{"compound": "TaPd2Cu", "space_group": "I4/mmm, tetragonal", "method": "DFT (r2SCAN)", "⟨ε_2^inter⟩ (800–2500 nm)": 29}
{"compound": "Pt3AuBi8", "space_group": "R-3, rhombohedral", "method": "r2SCAN+rVV10", "⟨ε_2^inter⟩ (800–2500 nm)": 47}
{"compound": "Y6InP2S3", "space_group": "C2/m, monoclinic", "method": "DFT (r2SCAN)", "⟨ε_2^inter⟩ (800–2500 nm)": 16}
{"compound": "TiRuAs", "space_group": "Pnma, orthorhombic", "method": "DFT (r2SCAN)", "⟨ε_2^inter⟩ (800–2500 nm)": 29}
{"compound": "PdPtAuTe4", "space_group": "Imma", "method": "r2SCAN+rVV10", "⟨ε_2^inter⟩ (800–2500 nm)": 31}
{"compound": "Zr6AuZn5", "space_group": "Immm, orthorhombic", "method": "DFT (r2SCAN)", "⟨ε_2^inter⟩ (800–2500 nm)": 35}
{"compound": "LaSc2Ag2In2", "space_group": "R-3m, rhombohedral", "method": "DFT (r2SCAN)", "⟨ε_2^inter⟩ (800–2500 nm)": 29}
{"compound": "Y2Al", "space_group": "Cmcm, orthorhombic", "method": "DFT (r2SCAN)", "⟨ε_2^inter⟩ (800–2500 nm)": 28}
{"compound": "Rh3Te2", "space_group": "Ibam", "method": "DFT (r2SCAN)", "⟨ε_2^inter⟩ (800–2500 nm)": 34}
{"compound": "Pt5AuZn2", "space_group": "Pbam, orthorhombic", "method": "DFT (r2SCAN)", "⟨ε_2^inter⟩ (800–2500 nm)": 40}
{"compound": "ordered Hf0.75Ti0.25Fe", "space_group": "P4/mmm, tetragonal", "method": "DFT (r2SCAN)", "⟨ε_2^inter⟩ (800–2500 nm)": 30}
{"compound": "Nb2PdPt3", "space_group": "Pmm2, orthorhombic", "method": "DFT (r2SCAN)", "⟨ε_2^inter⟩ (800–2500 nm)": 24}